r2SCAN meta-GGA run on VCu3 in Fm-3m finished: C44 = 132.5 GPa, Poisson's ratio (Hill) = 0.353
PET-OMat-S (machine-learned potential) run on tetragonal FeCu₉Zn₂ in P4/mmm finished: C44 = 71.25 GPa, Poisson's ratio (Hill) = 0.355, longitudinal acoustic velocity (polycrystalline average) = 4.667 km/s, speed of sound (shear waves, polycrystal) = 2.211 km/s, Debye temperature (elastic) = 321.8 K
PET-OMat-S (machine-learned potential) run on PtAl4Si in P4/mmm finished: C44 = 52.44 GPa, Poisson's ratio (Hill) = 0.320, longitudinal acoustic velocity (polycrystalline average) = 5.222 km/s, speed of sound (shear waves, polycrystal) = 2.689 km/s, Debye temperature (elastic) = 344.2 K
PET-OMat-S (machine-learned potential) run on trigonal TiSn₄C₅ in P3m1 finished: C44 = 55.51 GPa, Poisson's ratio (Hill) = 0.260, longitudinal acoustic velocity (polycrystalline average) = 6.074 km/s, speed of sound (shear waves, polycrystal) = 3.461 km/s, Debye temperature (elastic) = 456.6 K
r2SCAN meta-GGA run on rhombohedral NiMoCl₆ in R3̄ finished: C44 = 33.29 GPa, maximum spin magnetic moment on a single atom = 1.523 μB, Poisson's ratio (Hill) = 0.203, longitudinal acoustic velocity (polycrystalline average) = 4.605 km/s, speed of sound (shear waves, polycrystal) = 2.812 km/s, Debye temperature (elastic) = 333.6 K
DFT-LDA run on GaBiTe2 in R-3m finished: C44 = 53.38 GPa, Poisson's ratio (Hill) = 0.210, longitudinal acoustic velocity (polycrystalline average) = 3.432 km/s, speed of sound (shear waves, polycrystal) = 2.078 km/s, Debye temperature (elastic) = 221.5 K
MACE-MPA-0 (machine-learned potential) run on Fe2Mn in P-3m1 finished: C44 = 67.61 GPa, Poisson's ratio (Hill) = 0.220, longitudinal acoustic velocity (polycrystalline average) = 5.123 km/s, speed of sound (shear waves, polycrystal) = 3.069 km/s, Debye temperature (elastic) = 453.5 K
SevenNet-0 (machine-learned potential) run on CuIn2PSe2 in I-4m2 finished: C44 = 25.02 GPa, Poisson's ratio (Hill) = 0.325, longitudinal acoustic velocity (polycrystalline average) = 3.951 km/s, speed of sound (shear waves, polycrystal) = 2.011 km/s, Debye temperature (elastic) = 227.4 K
SevenNet-0 (machine-learned potential) run on trigonal Hg₃ZnS₂Te₂ in P3m1 finished: C44 = 8.46 GPa, Poisson's ratio (Hill) = 0.389, longitudinal acoustic velocity (polycrystalline average) = 2.785 km/s, speed of sound (shear waves, polycrystal) = 1.188 km/s, Debye temperature (elastic) = 128.5 K
SevenNet-0+D3(BJ) (machine-learned potential) run on rhombohedral Sc₄InAl₂N₇ in R3̄m finished: C44 = 119.2 GPa, Poisson's ratio (Hill) = 0.302, longitudinal acoustic velocity (polycrystalline average) = 8.770 km/s, speed of sound (shear waves, polycrystal) = 4.671 km/s, Debye temperature (elastic) = 709.7 K
DFT (PBEsol) run on CaGeSe2 in Fd-3m finished: C44 = 24.18 GPa, median photon energy of the optical transitions = 3.819 eV, Poisson's ratio (Hill) = 0.242, longitudinal acoustic velocity (polycrystalline average) = 4.759 km/s, speed of sound (shear waves, polycrystal) = 2.775 km/s, Debye temperature (elastic) = 318.7 K
MACE-MPA-0 (machine-learned potential) run on tetragonal Ta₂Ir₅RuAl₄ in I4/mmm finished: C44 = 131.5 GPa, Poisson's ratio (Hill) = 0.290, longitudinal acoustic velocity (polycrystalline average) = 5.422 km/s, speed of sound (shear waves, polycrystal) = 2.949 km/s, Debye temperature (elastic) = 401.9 K
MACE-MPA-0 (machine-learned potential) run on tetragonal Co₃CuAl₄ in P4/mmm finished: C44 = 118.0 GPa, Poisson's ratio (Hill) = 0.280, longitudinal acoustic velocity (polycrystalline average) = 6.918 km/s, speed of sound (shear waves, polycrystal) = 3.823 km/s, Debye temperature (elastic) = 555.3 K
rigid-ion Morse (force field) run on trigonal BaAl₂Sn₂O₈ in P3̄ finished: C44 = 21.19 GPa, Poisson's ratio (Hill) = 0.329, longitudinal acoustic velocity (polycrystalline average) = 4.790 km/s, speed of sound (shear waves, polycrystal) = 2.419 km/s, Debye temperature (elastic) = 313.4 K
DFT (PBEsol) run on cubic VRuFeIn in F4̄3m, in the TaRuFeIn lattice finished: C44 = 48.54 GPa, maximum spin magnetic moment on a single atom = 0.000 μB, Poisson's ratio (Hill) = 0.337
SevenNet-0 (machine-learned potential) run on Be3Zn3Se5Te in P3m1 finished: C44 = 20.90 GPa, Poisson's ratio (Hill) = 0.325, longitudinal acoustic velocity (polycrystalline average) = 4.470 km/s, speed of sound (shear waves, polycrystal) = 2.274 km/s, Debye temperature (elastic) = 273.1 K